Calculated properties

Calculations on Cr replacing Hf (CrHf) in monoclinic HfO₂ in P2₁/c (charge -1, spin 3/2, about C1 symmetry, nucleus: O with 3 Hf at 2.07 to 2.12 Å, 2.75 Å from the atom with the most spin) with r2SCAN on HSE06 geometries yield a ¹⁷O quadrupolar coupling constant CQ of 2.00 MHz and a Voronoi spin population of the atom of 0.017 electrons. Calculations on Si-doped t-Hf₀.₅Zr₀.₅O₂ (P42/nmc) with 6.25% cation substitution and 3.12% of O sites vacant, the vacancies left uncompensated (unstressed, disorder represented by a single Hf₁₅Zr₁₅Si₂O₆₂ quasirandom cell) with r²SCAN (remark: not checked against measurements; the tetragonal cell is distorted, and is tetragonal only on average) yield a ⟨ε∞⟩ of 5.12. With one-shot HSE06 on r2SCAN+rVV10 orbitals and geometries, we obtain for an unsupported (101) slab of rutile TiO₂ (space group P42/mnm) containing 6 cation layers (2×1 slab, coverage of 2 HCl per 50 Å² on each face) (remark: not checked against measurements; sensitive to the arrangement of H; one-shot gaps come out too wide in this compound; the k-mesh can miss a band edge) an electron affinity averaged over both surfaces of 4.75 eV and a computed band gap Eg (counting any surface states) of 4.06 eV. Calculations on the reaction Si-O + NH3 → Si-NH2 + H-O of one molecule with one Si-O bond in Si₃₂P₄O₇₄ supercell representing PSG with Si/P = 8 (at one 1.63 Å bond picked for a low transition state and for a low product, with the attacked Si bonded to 4 O, and the leaving O to 1 P and 1 Si at an angle of 155° to the bond) with r2SCAN on r2SCAN+rVV10 geometries (remark: not checked against measurements; the glass is a bond-switching model) yield an energy of the molecular precursor state relative to the gas-phase molecule plus the empty glass of -0.49 eV. Calculations on the Al_Ru + H_i defect complex in Ru in P6₃/mmc (supercell with 96 lattice sites) with r²SCAN yield a d(Al–H) in the lowest-energy structure found of 3.28 Å. With HISS, we obtain for an O vacancy in amorphous InGaZnO4 of low density (4.75 g/cm³) (Fermi level at the conduction band minimum, against ½O2) (remark: a learned potential made the glass; not checked against measurements) a standard deviation of the defect formation energy across sites (q = +2) of 0.71 eV and a standard deviation of the defect formation energy across sites (q = 0) of 0.57 eV. Calculations on the reaction Ti(CH3)Br3* → TiBr3* + CH3* on Al-terminated γ-TiAl(110) with harmonic transition-state theory on RPBE//rev-vdW-DF2 yield a log10 of the forward rate constant in s⁻¹ at 200 °C of 7.9, a log10 of the forward rate constant in s⁻¹ at 300 °C of 9.0 and a log10 of the forward rate constant in s⁻¹ at 400 °C of 9.7. With r2SCAN+rVV10, we obtain for the reaction F(g) → F(surface) on TiN(111), with a full layer of O in the places of the next N, after adsorbing 19.4 F per nm² (0.93 nm² cell) (remark: not checked against measurements; a rebuilt layer, which a real surface needn't reach) an average ΔE of reaction over the coverage range from zero to the present coverage of -4.47 eV. With HSE, we obtain for the Cr interstitial (Crᵢ) in GeAsSe in Pnna (remark: this charge state isn't settled) a nearest-neighbour distance dNN of Cr (neighbour: Se), charge +2 of 2.57 Å, a nearest-neighbour distance dNN of Cr (neighbour: Se), charge +1 of 2.54 Å, a nearest-neighbour distance dNN of Cr (neighbour: Se), charge 0 of 2.54 Å and a nearest-neighbour distance dNN of Cr (neighbour: Se), charge -2 of 2.49 Å. With RPBE//rev-vdW-DF2, we obtain for the reaction MoHCp(CO)3(g) + 5 HCOOH(g) → Mo(s) + 13 CO(g) + 8 H2(g) (remark: this method missed its lab check, putting depositions too far uphill) a reaction energy (electronic) of 12.47 eV, a ΔG at 200 °C with each gas at 1 bar of 0.31 eV, a ΔG at 300 °C with each gas at 1 bar of -1.77 eV and a ΔG at 400 °C with each gas at 1 bar of -3.86 eV. Calculations on Cu replacing Ga (CuGa) in corundum-type Ga₂O₃ with DD-RSH-CAM yield a nearest-neighbour distance dNN of Cu (neighbour: O), charge -1 of 1.97 Å and a distance of the Cu atom from the lattice site, charge -1 of 0.04 Å. With LAK on r2SCAN geometries, we obtain for an O atom (bonded to 3 In and 1 Zn; 3.86 Å from the defect) at an O vacancy holding two H (charge +2; as one H on metal and a hydroxyl; the missing O was bonded to 4 In; nearest metals In at 2.0 Å, In at 2.3 Å, In at 2.4 Å, In at 2.7 Å and In at 3.6 Å) in amorphous phase of In-Ga-Zn-O with 2:1:1 cation stoichiometry (remark: such values missed their lab check; a learned potential made the glass) a nuclear quadrupole coupling constant C_Q of ¹⁷O of -1.98 MHz. With harmonic transition-state theory on RPBE//rev-vdW-DF2, we obtain for the H₂O(a) + I(a) → HI(a) + OH(a) step at the silicon-terminated (011) plane of the MnP-type phase of RhSi (indexed with b < a < c) (remark: a lower minimum lies just before the saddle; the saddle is mainly another motion than the bond's breaking) a log10 k_fwd (s⁻¹ per site, unit coverages) at 200 °C of 10.5, a log10 k_fwd (s⁻¹ per site, unit coverages) at 300 °C of 10.7 and a log10 k_fwd (s⁻¹ per site, unit coverages) at 400 °C of 11.0. With B2GP-PLYP-D3(BJ)//ωB97X-D3(BJ), we obtain for the gas-phase ion-pair process e⁻ + PO₂(OH) → PO₂⁺ + OH⁻ + e⁻ (remark: not checked against measurements) a thermochemical threshold at 0 K of 13.43 eV. Calculations on the reaction SiN(CH3)2* → N(CH3)2* + Si* on Si-terminated HfSi(210) (axes b < c < a) with harmonic transition-state theory on rev-vdW-DF2 (remark: this method missed its lab check on barriers) yield a log10 of the forward rate constant in s⁻¹ at 200 °C of 5.3, a log10 of the forward rate constant in s⁻¹ at 300 °C of 6.7, a log10 of the forward rate constant in s⁻¹ at 400 °C of 7.8 and a base-10 logarithm of the per-site reverse rate constant in s⁻¹ at 300 °C and unit coverages of 7.8. With r²SCAN, we obtain for wurtzite AlN alloyed with Lu at 8.33% of the cation sites ((0001) film, εxx = εyy = -1%, single SQS cell (Al₄₄Lu₄N₄₈), single ferroelectric domain) (remark: not checked against measurements) a piezoelectric tensor component e33 of 1.44 C m⁻², a piezoelectric tensor component e31 of -0.67 C m⁻², a piezoelectric tensor component e15 of -0.37 C m⁻² and an e31,f of -1.15 C m⁻². Calculations on methylsilane adsorbed on Si(110), with one H on each top Si atom (1.25 nm² cell) with transition-state theory on HSE06-D3(BJ)//r2SCAN+rVV10 (remark: not checked against measurements) yield a common logarithm of k_des in s⁻¹ for the molecularly adsorbed species leaving intact at 150 °C of 12.4, a common logarithm of k_des in s⁻¹ for the molecularly adsorbed species leaving intact at 250 °C of 12.8 and a common logarithm of k_des in s⁻¹ for the molecularly adsorbed species leaving intact at 350 °C of 13.1. With transition-state theory on optB88-vdW//r2SCAN+rVV10, we obtain for the reaction O-H* + MoO2Cl2 → O-MoO2Cl* + HCl at a full inhibitor layer of butylphosphonic acid (bound by BuPO3H2 + OH* → PC4H10O3* + H2O; 4.7 per nm²), less one molecule per cell, on amorphous Ta₂O₅ surface with an OH density of 4.7 nm⁻² (10 Pa gas pressure, 1.27 nm² cell) (remark: not checked against measurements; one patch of a glass that a learned potential made; the reference layer relaxed to a lower form; the slab has a lower form; with estimated vibrations) an Arrhenius Ea of the reaction from the adsorbed state at 400 °C of 1.98 eV, a log10 k_fwd (k_fwd in s⁻¹, adsorbed reactant) at 400 °C of -1.6, a log10(k_−1/s⁻¹) for the reverse step at 400 °C of 7.3 and a log10 of the reaction probability at 400 °C of -10.2. Calculations on the gas-phase reaction GaMe2(nPr) → GaHMe2 + propene with transition-state theory on ωB97M-V//PBE0-D3(BJ) (remark: not checked against measurements) yield a log10 of the HPL rate constant k∞ in s⁻¹ at 200 °C of -3.2, a log10 of the HPL rate constant k∞ in s⁻¹ at 300 °C of -0.4 and a log10 of the HPL rate constant k∞ in s⁻¹ at 400 °C of 1.6. Calculations on the B-F pair (BSi–FC) in 4H-SiC in P6₃mc (4H polytype, charge 0, Cs symmetry, local vibrational mode: the highest of 2, mostly of atoms other than the defect's B and F, in a phonon gap) with r²SCAN (remark: its lab check passed, but had no case like this) yield a ¹¹B→¹⁰B isotope shift of the harmonic frequency for the defect's B atom of 1.4 1/cm and an isotopic shift Δω in the harmonic approximation (¹³C relative to ¹²C at a site 1.66 Å from the B of the defect) of -14.1 1/cm. Calculations on the reaction Nb(CH3)3Cl* → Nb(CH3)2Cl* + CH3* on Si-terminated NbSi2(10-12) with harmonic transition-state theory on r2SCAN+rVV10//rev-vdW-DF2 (remark: the same calculation in rev-vdW-DF2 missed its lab check on barriers; the surface itself rearranges; the path may rise further; the barrier may be too low, as DFT didn't follow the whole path; only an estimate, as no saddle converged) yield a base-10 logarithm of the per-site reverse rate constant in s⁻¹ at 300 °C and unit coverages of -1.8. With r²SCAN, we obtain for an In atom (bonded to 5 O; to 6 O without the defect; 3.15 Å from the defect) at interstitial H (charge +1; as a hydroxyl; nearest metals Ga at 2.4 Å, Zn at 2.5 Å, Ga at 3.1 Å, In at 3.2 Å and Zn at 3.7 Å) in amorphous phase of In-Ga-Zn-O with 3:2:1 cation stoichiometry (remark: such values missed their lab check, which had only other elements; a learned potential made the glass) a nuclear quadrupole interaction constant C_Q(¹¹⁵In) of 238 MHz and a η (EFG) of 0.77. With transition-state theory on rev-vdW-DF2//r2SCAN+rVV10, we obtain for bis(cyclopentadienyl)dimethylhafnium adsorbed on a full inhibitor layer of butanal (bound by butanal → C4H8O*; 0.9 per nm²) on a-Si₃N₄ with an areal density of 4.3 per nm² for NH₂ and 4.3 per nm² for NH (1.16 nm² surface unit cell) (remark: not checked against measurements; one patch of a glass that a learned potential made; the slab has a lower form; with estimated vibrations) an activation energy for molecular desorption from the Arrhenius equation at 250 °C of 0.66 eV, a common logarithm of k_des in s⁻¹ for the molecularly adsorbed species leaving intact at 150 °C of 10.0, a common logarithm of k_des in s⁻¹ for the molecularly adsorbed species leaving intact at 250 °C of 11.5 and a common logarithm of k_des in s⁻¹ for the molecularly adsorbed species leaving intact at 350 °C of 12.5. With r2SCAN-D4//ωB97X-D3(BJ), we obtain for the gas-phase ion-pair formation e⁻ + BHEt2 → BEt2⁺ + H⁻ + e⁻ (remark: not checked against measurements) a thermochemical threshold at 0 K of 9.48 eV.